Computed values

## HZO (space group Pc), Mg–La defect pair (Mg_Hf–La_Hf), polar orthorhombic phase, Hf and Zr in alternate (001) planes, charge -1, atom: O with 1 O at 1.51 Å, 1 Hf at 2.18 Å, 1 Mg at 2.23 Å and 1 Zr at 2.38 Å, 2.2 Å from the defect
r2SCAN ΔSCF results
remark: such values missed their lab check
O 1s binding energy shift with respect to the corresponding site in the pristine bulk: 2.50 eV
ΔEB(O 1s) relative to the perfect-crystal O site average: 2.28 eV
O 1s BE shift due to initial-state effects, relative to the same lattice site in the pristine bulk: 2.42 eV
final-state relaxation contribution to the O 1s BE shift from the perfect-lattice value at the same site: 0.08 eV

## monoclinic-phase (001) HfO2 on top of a-SiO2, O atom (bonded to 4 Hf at 2.08 to 2.20 Å; 2.7 Å from the defect's centre; 5.2 Å into the monoclinic HfO2 from the interface) at an O vacancy (charge -2; 5.9 Å into the monoclinic HfO2 from the interface) in a stack
r2SCAN ΔSCF on HSE06 geometries results
remark: atoms' shifts narrowly missed their lab check; one small model of the interface
defect-induced shift in the O 1s binding energy of the same atom: -0.58 eV

## Ge(100)-2×1 surface saturated with H–Ge–Ge–OH dimers, all oriented the same way within a row, O atom (in O2; bonded to O, and to Ge of the surface; one of 2 alike) of reacted O2 (inserted into a surface Ge-Ge bond), adsorbed at a surface density of 0.78 × 10¹⁴ per cm²
HSE06 ΔSCF on r2SCAN+rVV10 geometries results
remark: not checked against measurements; other products may be lower; less sure, as electrons probably drifted into a level that the hole pulls down
O 1s BE shift from O with 2 bonded H neighbors in H2O vapor: -3.76 eV

## amorphous In-Zn-O with In:Zn = 5:1, O atom (of a hydroxyl; neighbours Zn at 2.01 Å (which has 4 O), In at 2.08 Å (5 O), Zn at 2.30 Å (5 O); H at 1.000 Å; 1.0 Å from the defect) at interstitial H (charge -1; as a hydroxyl; nearest metals Zn at 2.5 Å, Zn at 2.6 Å, In at 2.7 Å, In at 2.7 Å and In at 2.8 Å)
r2SCAN ΔSCF results
remark: a learned potential made the glass; it may ionize in a larger cell; metals trap two of the electrons, and in HSE06 such forms are almost never as stable as charge +1; without the cell's charged background, about 0.2 eV higher per unit of positive charge
O 1s binding energy relative to the average for oxygen in the defect-free film: 0.43 eV

## monoclinic HfO2 (space group P21/c), Os on Hf's site, charge -2, atom: O with 3 Hf at 2.12 to 2.23 Å and 1 Os at 2.33 Å, 2.3 Å from the defect
HSE06 ΔSCF on r2SCAN geometries results
remark: such values missed their lab check
O 1s binding energy shift with respect to the corresponding site in the pristine bulk: -0.92 eV
ΔEB(O 1s) relative to the perfect-crystal O site average: -0.66 eV

## amorphous InGaZnO_x (In/Ga/Zn molar ratio 3/1/2), O atom (neighbours Zn at 2.04 Å (which has 5 O), In at 2.10 Å (5 O), In at 2.18 Å (5 O), In at 2.28 Å (5 O); 2.36 Å from the defect) at an O vacancy (charge +2; the missing O was bonded to 4 In; nearest metals In at 2.3 Å, In at 2.4 Å, In at 2.5 Å, In at 2.6 Å and Ga at 3.5 Å)
HSE06 ΔSCF on r2SCAN geometries results
remark: not checked against measurements; a learned potential made the glass; without the cell's charged background, about 0.2 eV higher per unit of positive charge
O 1s binding energy relative to the average for oxygen in the defect-free film: 0.55 eV

## quartz (silica) (space group P3_221), Na–Hf defect pair (Na_i–Hf_Si), charge +1, atom: O with 1 Si at 1.62 Å, 1 Hf at 1.96 Å and 1 Na at 2.48 Å, 2.0 Å from the defect
r2SCAN ΔSCF results
remark: such values missed their lab check
ΔEB(O 1s) relative to the perfect crystal: 0.16 eV
O 1s BE shift due to initial-state effects, relative to the perfect lattice: 0.74 eV
screening contribution to the O 1s binding-energy shift with respect to the pristine crystal: -0.58 eV

## W(001)/Hf0.5Zr0.5O2 (orthorhombic)/W(001) + 6.0 O/nm², O atom (bonded to 1 W at 2.03 Å and 2 Zr at 2.12 to 2.15 Å; 3.1 Å from the defect's centre; 2.2 Å into the orthorhombic Hf0.5Zr0.5O2 from the electrode's outer plane that the polarization points towards) at N on O's site (in the electrode's outer plane that the polarization points towards) in a stack
LAK ΔSCF on r2SCAN geometries results
remark: atoms' shifts narrowly missed their lab check; one small model of the interface; the stack has a lower, rebuilt form; includes a wider rearrangement of the stack; atoms move off their sites; the shift's zero is unsure by a few tenths of an eV
chemical shift of the O 1s line relative to its mean in defect-free orthorhombic Hf0.5Zr0.5O2 3 to 5.5 Å from the metal: -0.05 eV

## amorphous Ga-Zn-O with Ga:Zn = 5:1, O atom (of a hydroxyl; neighbours Ga at 1.92 Å (which has 5 O), Ga at 2.17 Å (5 O); H at 0.970 Å; 0.97 Å from the defect) at interstitial H (charge -1; as a hydroxyl; nearest metals Ga at 2.3 Å, Ga at 2.3 Å, Zn at 3.0 Å, Ga at 3.0 Å and Ga at 3.1 Å)
LAK ΔSCF on r2SCAN geometries results
remark: a learned potential made the glass; the structure isn't a minimum in HSE06; metals trap two of the electrons; without the cell's charged background, about 0.2 eV higher per unit of positive charge
O 1s binding energy relative to the average for oxygen in the defect-free film: -0.02 eV

## amorphous Ga-Zn-O with Ga:Zn = 1:1, O atom (neighbours Ga at 1.84 Å (which has 4 O), Ga at 1.86 Å (4 O), Zn at 1.95 Å (4 O)), pristine structure from quench run 6
r2SCAN ΔSCF results
remark: not checked against measurements; a learned potential made the glass
O 1s binding energy relative to the average for oxygen in the defect-free film: 0.41 eV

## amorphous Ga2O3 (a-Ga2O3), O atom (neighbours Ga at 1.85 Å (which has 4 O), Ga at 1.85 Å (5 O), Ga at 2.06 Å (4 O); 2.12 Å from the defect) at an O vacancy holding two H (charge 0; as two H on metals; the missing O was bonded to 3 Ga; nearest metals Ga at 1.6 Å, Ga at 2.0 Å, Ga at 2.1 Å, Ga at 3.0 Å and Ga at 3.6 Å)
r2SCAN ΔSCF results
remark: not checked against measurements; a learned potential made the glass
O 1s binding energy relative to the average for oxygen in the defect-free film: -0.23 eV

## Al2O3 on GaN(0001), added O atom (bonded to 3 Ga at 1.91 Å; 1.2 Å into the GaN from the interface at the N face (000-1) of GaN) at an N dangling bond (backed by three Ga) with O in place of the N (charge 0; 1.2 Å into the GaN from the interface at the N face (000-1) of GaN) in a stack
HSE06 ΔSCF results
remark: atoms' shifts narrowly missed their lab check; one small model of the interface; the glass has partly ordered; includes this model's interface dipole
O 1s XPS peak shift toward higher binding energy from the average position inside the amorphous Al2O3 before the defect is introduced: -0.28 eV

## amorphous InGaZnO_x (In/Ga/Zn molar ratio 1/4/1), O atom (of those within 4 Å) whose 1s level changes most at an O vacancy (charge 0)
r2SCAN ΔSCF results
remark: not checked against measurements; a learned potential made the glass; some sites may ionize in a larger cell; some sites include a lasting rearrangement of the glass
mean O 1s core-level binding-energy shift over 32 sites (relative to the O mean in the defect-free film): -0.12 eV
O 1s binding energy minus its mean over O atoms in the defect-free film, lowest of 32 sites: -1.23 eV
O 1s core-level binding energy shift relative to the O average in the defect-free film (maximum over 32 sites): 0.91 eV
dispersion (1 s.d.) of oxygen 1s core-level shifts among 32 sites: 0.53 eV
mean O 1s core-level binding-energy shift over the 8 sites bonded to 3 Ga (relative to the O mean in the defect-free film): 0.08 eV
mean O 1s binding-energy shift of the 8 sites coordinated by 1 In and 2 Ga, referenced to the mean for O in the defect-free film: 0.05 eV

## SiO2/Si(110) stack, O atom (bonded to 2 Si at 1.63 to 1.67 Å with an angle of 134°; 2.9 Å from the defect's centre; 0.3 Å into the amorphous SiO2 from the interface) at a Si dangling bond (backed by two O and one Si) with added OH (charge 0; 1.6 Å into the amorphous SiO2 from the interface) in a stack
r2SCAN ΔSCF on HSE06 geometries results
remark: atoms' shifts narrowly missed their lab check; one small model of the interface
O 1s XPS peak shift toward higher binding energy from the average position inside the amorphous SiO2 before the defect is introduced: -0.89 eV

## amorphous In-Ga-O with In:Ga = 1:2, O atom (neighbours Ga at 2.09 Å (which has 5 O), In at 2.15 Å (5 O), In at 2.18 Å (6 O), In at 2.23 Å (6 O); 2.95 Å from the defect) at interstitial H (charge -1; as H on metal; nearest metals In at 1.9 Å, In at 2.0 Å, Ga at 3.2 Å, Ga at 3.2 Å and In at 3.5 Å)
LAK ΔSCF on r2SCAN geometries results
remark: not checked against measurements; a learned potential made the glass; usually not the lowest form at this charge; includes a lasting rearrangement of the glass; without the cell's charged background, about 0.2 eV higher per unit of positive charge
O 1s binding energy relative to the average for oxygen in the defect-free film: 0.02 eV

## a-HfO2 on a-InGaZnO4, O atom (bonded to 1 Ga at 1.83 Å and 2 Zn at 1.91 to 1.97 Å; 4.8 Å from the defect's centre; 1.4 Å into the amorphous InGaZnO4 from the interface) at an O vacancy (charge 0; 2.4 Å into the amorphous InGaZnO4 from the interface) in a stack
PBEsol ΔSCF on HSE06 geometries results
remark: atoms' shifts narrowly missed their lab check; one small model of the interface; includes a wider rearrangement of the stack; atoms move off their sites; not converged with the cell's size
defect-induced shift in the O 1s binding energy of the same atom: -0.14 eV
initial-state contribution to the O 1s core-level shift relative to the same atom without the defect: -0.10 eV

## monoclinic zirconium dioxide (space group P2_1/c), La–Ga defect pair (La_Zr–Ga_Zr), charge -2, atom: O with 3 Zr at 2.03 to 2.13 Å, 2.9 Å from the defect
HSE06 ΔSCF on r2SCAN geometries results
remark: such values missed their lab check
O 1s binding energy shift with respect to the corresponding site in the pristine bulk: -1.12 eV
ΔEB(O 1s) relative to the perfect-crystal O site average: -0.87 eV

## Mo(110)/m-HfO2(010)/Mo(110) stack with 5.6 extra O atoms per nm², O atom (bonded to 4 Hf at 2.15 to 2.33 Å; 2.4 Å from the defect's centre; 4.1 Å into the monoclinic HfO2(010) from the electrode's outer plane) at H on O's site (1.8 Å into the monoclinic HfO2(010) from the electrode's outer plane) in a stack
r2SCAN ΔSCF results
remark: atoms' shifts narrowly missed their lab check; one small model of the interface
defect-induced shift in the O 1s binding energy of the same atom: 0.18 eV

## amorphous In-Zn oxide (In:Zn = 1:2), O atom (neighbours Zn at 1.95 Å (which has 4 O), Zn at 2.00 Å (4 O), In at 2.10 Å (5 O), Zn at 2.45 Å (3 O); 3.34 Å from the defect) at an O vacancy (charge 0; the missing O was bonded to 1 In and 2 Zn; nearest metals Zn at 1.6 Å, Zn at 1.6 Å, In at 1.9 Å, Zn at 3.3 Å and Zn at 3.4 Å)
LAK ΔSCF on r2SCAN geometries results
remark: not checked against measurements; a learned potential made the glass
O 1s binding energy relative to the average for oxygen in the defect-free film: 0.15 eV

## amorphous In-Zn oxide (In:Zn = 1:5), O atom (neighbours Zn at 1.90 Å (which has 3 O), Zn at 2.02 Å (4 O), Zn at 2.09 Å (4 O), In at 2.24 Å (5 O); 2.25 Å from the defect) at an O vacancy holding one H (charge +1; as H on metal; the missing O was bonded to 4 Zn; nearest metals Zn at 1.9 Å, Zn at 2.0 Å, Zn at 2.1 Å, Zn at 2.1 Å and Zn at 3.5 Å)
LAK ΔSCF on r2SCAN geometries results
remark: not checked against measurements; a learned potential made the glass; without the cell's charged background, about 0.2 eV higher per unit of positive charge
O 1s binding energy relative to the average for oxygen in the defect-free film: 0.25 eV

## amorphous In-Zn-O with In:Zn = 2:1, O atom (neighbours Zn at 1.92 Å (which has 4 O), In at 2.05 Å (5 O), In at 2.12 Å (5 O); 2.5 Å from the defect) at an O vacancy (charge +2; the missing O was bonded to 3 In and 1 Zn; nearest metals In at 2.3 Å, In at 2.5 Å, In at 2.6 Å, In at 2.8 Å and Zn at 2.9 Å)
LAK ΔSCF on r2SCAN geometries results
remark: not checked against measurements; a learned potential made the glass; includes a lasting rearrangement of the glass; without the cell's charged background, about 0.2 eV higher per unit of positive charge
O 1s binding energy relative to the average for oxygen in the defect-free film: -0.30 eV

## NH2/NH3-terminated GaN(0001) (3:1, one adsorbate on each top Ga atom), O atom (in CHO2, which has no bond to the surface; bonded to C; accepting 2 H bonds from N; one of 2 alike) of reacted HCOOH (split into CHO2 (with no bond to the surface) and H (on N)), adsorbed at a surface density of 0.95 × 10¹⁴ per cm²
HSE06 ΔSCF on r2SCAN+rVV10 geometries results
remark: not checked against measurements; the slab has an unscreened polarization field; other products may be lower
O 1s binding energy shift relative to O bonded to C in gas-phase HCOOH: -4.13 eV

## clean (111) surface of palladium, O atom (bonded to 3 Pd of the surface) of adsorbed atomic O, adsorbed at a surface density of 0.95 × 10¹⁴ per cm²
r2SCAN ΔSCF on r2SCAN+rVV10 geometries results
remark: not checked against measurements
EB(O 1s) + Φ(adsorbate-free surface) − EB(O 1s of O bonded to 2 H in gas-phase H2O): -5.18 eV
O 1s binding-energy shift excluding final-state relaxation, with the pre-adsorption surface work function added (reference: O bonded to 2 H in gas-phase H2O): 1.84 eV
final-state (FS) term of the O 1s CLS (ref. O bound to 2 H in H2O gas, adsorbate-free surface WF added): -7.02 eV

## amorphous In-Ga-Zn oxide (In:Ga:Zn = 1:2:1), O atom (of a hydroxyl; neighbours In at 2.17 Å (which has 5 O), In at 2.26 Å (6 O), Zn at 2.26 Å (5 O); H at 0.971 Å; 0.97 Å from the defect) at interstitial H (charge +1; as a hydroxyl; nearest metals In at 2.6 Å, Zn at 2.7 Å, In at 2.8 Å, Zn at 2.9 Å and In at 3.0 Å)
r2SCAN ΔSCF results
remark: a learned potential made the glass; without the cell's charged background, about 0.2 eV higher per unit of positive charge
O 1s binding energy relative to the average for oxygen in the defect-free film: 1.55 eV